First-principles data

- a parallel bilayer of GaSe midway between AbbA BccB and AbbA CaaC stacking, sites lettered from the bottom, anions in capitals, doped by two symmetric gates, carriers at 300 K, atoms held fixed: r2SCAN+rVV10 (remark: not checked against measurements) electronic free energy relative to AbbA BccB stacking with 3×10¹³ holes per cm² 14.36 meV per unit cell, electronic free energy relative to AbbA BccB stacking with 1×10¹³ holes per cm² 14.04 meV per unit cell, electronic free energy relative to AbbA BccB stacking with 0.3×10¹³ holes per cm² 13.85 meV per unit cell, electronic free energy relative to AbbA BccB stacking with no carriers 13.77 meV per unit cell, electronic free energy relative to AbbA BccB stacking with 0.3×10¹³ electrons per cm² 13.80 meV per unit cell, electronic free energy relative to AbbA BccB stacking with 1×10¹³ electrons per cm² 13.87 meV per unit cell
- R-type InSe bilayer shifted halfway from AbbA BccB to AbbA CaaC stacking, notation starts at the bottom, capitals mark anions, charge added by symmetric dual gating, carriers thermalized at 300 K, structure kept fixed: rev-vdW-DF2 (remark: not checked against measurements) electronic free energy relative to AbbA BccB stacking with 3×10¹³ holes per cm² 19.81 meV per unit cell, electronic free energy relative to AbbA BccB stacking with 1×10¹³ holes per cm² 19.92 meV per unit cell, electronic free energy relative to AbbA BccB stacking with 0.3×10¹³ holes per cm² 19.87 meV per unit cell, electronic free energy relative to AbbA BccB stacking with no carriers 19.84 meV per unit cell, electronic free energy relative to AbbA BccB stacking with 0.3×10¹³ electrons per cm² 19.86 meV per unit cell, electronic free energy relative to AbbA BccB stacking with 1×10¹³ electrons per cm² 19.85 meV per unit cell